DFT results

SrPdAl6 [P4/mmm] by r2SCAN meta-GGA -> R(450 nm) 58 %, R(550 nm) 55 %, R(633 nm) 50 %, R(650 nm) 50 %
BaMgAg4In2 [R-3m] by r2SCAN meta-GGA -> R(450 nm) 55 %, R(550 nm) 53 %, R(633 nm) 71 %, R(650 nm) 72 %
Sn5PTe4 [Imm2] by r²SCAN+rVV10 -> R(450 nm) 64 %, R(550 nm) 69 %, R(633 nm) 70 %, R(650 nm) 70 %
Ca4CuAuN2 [Amm2] by r2SCAN meta-GGA -> R(450 nm) 45 %, R(550 nm) 40 %, R(633 nm) 46 %, R(650 nm) 47 %
VMn2Fe5 [I4/mmm] by r2SCAN meta-GGA -> R(450 nm) 54 %, R(550 nm) 54 %, R(633 nm) 57 %, R(650 nm) 57 %
Y3Mg3Au2Ga [P-62m] by r2SCAN meta-GGA -> R(450 nm) 60 %, R(550 nm) 60 %, R(633 nm) 61 %, R(650 nm) 61 %
RuAl12 [Im-3] by r2SCAN meta-GGA -> R(450 nm) 73 %, R(550 nm) 71 %, R(633 nm) 72 %, R(650 nm) 72 %
SrMgPt2Ga [I-4m2] by r2SCAN meta-GGA -> R(450 nm) 46 %, R(550 nm) 55 %, R(633 nm) 56 %, R(650 nm) 56 %
B2 MnZn by r2SCAN meta-GGA -> R(450 nm) 31 %, R(550 nm) 40 %, R(633 nm) 54 %, R(650 nm) 57 %
NiAl [C2/m] by r2SCAN meta-GGA -> R(450 nm) 43 %, R(550 nm) 40 %, R(633 nm) 44 %, R(650 nm) 46 %
YNiSi [P-6m2] by r2SCAN meta-GGA -> R(450 nm) 35 %, R(550 nm) 62 %, R(633 nm) 66 %, R(650 nm) 66 %
CaAu4Zn9 [I4/mcm] by r2SCAN meta-GGA -> R(450 nm) 64 %, R(550 nm) 67 %, R(633 nm) 66 %, R(650 nm) 67 %
Na2Ca2Ta3O10 [I4/mmm] by r2SCAN meta-GGA -> R(450 nm) 8 %, R(550 nm) 7 %, R(633 nm) 4 %, R(650 nm) 4 %
Y3Ga [Immm] by r2SCAN meta-GGA -> R(450 nm) 52 %, R(550 nm) 54 %, R(633 nm) 51 %, R(650 nm) 51 %
La3P2S [P-3m1] by r²SCAN+rVV10 -> R(450 nm) 28 %, R(550 nm) 28 %, R(633 nm) 25 %, R(650 nm) 24 %
Cu4Au4Sn [I4/m] by r2SCAN meta-GGA -> R(450 nm) 60 %, R(550 nm) 63 %, R(633 nm) 70 %, R(650 nm) 72 %
La2Pd6Ga [R-3m] by r2SCAN meta-GGA -> R(450 nm) 51 %, R(550 nm) 52 %, R(633 nm) 48 %, R(650 nm) 47 %
Ba3In8Al3 [C2/m] by r2SCAN meta-GGA -> R(450 nm) 66 %, R(550 nm) 63 %, R(633 nm) 64 %, R(650 nm) 64 %
BaPdH4 [Cmcm] by r2SCAN meta-GGA -> R(450 nm) 19 %, R(550 nm) 35 %, R(633 nm) 42 %, R(650 nm) 43 %
Y6BiP3S2 [C2/m] by r2SCAN meta-GGA -> R(450 nm) 31 %, R(550 nm) 26 %, R(633 nm) 24 %, R(650 nm) 23 %
Ta2FeGa3 [P63/mmc] by r2SCAN meta-GGA -> R(450 nm) 49 %, R(550 nm) 49 %, R(633 nm) 50 %, R(650 nm) 50 %
Zr2TiC2 [C2/m] by r2SCAN meta-GGA -> R(450 nm) 42 %, R(550 nm) 40 %, R(633 nm) 39 %, R(650 nm) 40 %
LaPd2Al8 [C2/m] by r2SCAN meta-GGA -> R(450 nm) 59 %, R(550 nm) 59 %, R(633 nm) 61 %, R(650 nm) 61 %
YbAu2 [I4/mmm] by r2SCAN meta-GGA -> R(450 nm) 51 %, R(550 nm) 56 %, R(633 nm) 51 %, R(650 nm) 53 %
La2Pd4AuSi3 [P-4m2] by r2SCAN meta-GGA -> R(450 nm) 48 %, R(550 nm) 46 %, R(633 nm) 50 %, R(650 nm) 52 %
HfNb2Re3 [P4/mmm] by r2SCAN meta-GGA -> R(450 nm) 51 %, R(550 nm) 56 %, R(633 nm) 56 %, R(650 nm) 57 %
La3Ni2Ru2P4 [P-3m1] by r2SCAN meta-GGA -> R(450 nm) 43 %, R(550 nm) 42 %, R(633 nm) 41 %, R(650 nm) 40 %
Ca3Ni4Ga7 [C2/m] by r2SCAN meta-GGA -> R(450 nm) 56 %, R(550 nm) 61 %, R(633 nm) 63 %, R(650 nm) 63 %
La2AgBi4 [P-4m2] by r²SCAN+rVV10 -> R(450 nm) 44 %, R(550 nm) 42 %, R(633 nm) 42 %, R(650 nm) 41 %
Au3InGe [P21/m] by r2SCAN meta-GGA -> R(450 nm) 66 %, R(550 nm) 69 %, R(633 nm) 72 %, R(650 nm) 71 %
MgMnZn4 [F-43m] by r2SCAN meta-GGA -> R(450 nm) 64 %, R(550 nm) 65 %, R(633 nm) 65 %, R(650 nm) 65 %
HfZr3Pd12 [P4/mmm] by r2SCAN meta-GGA -> R(450 nm) 68 %, R(550 nm) 63 %, R(633 nm) 58 %, R(650 nm) 58 %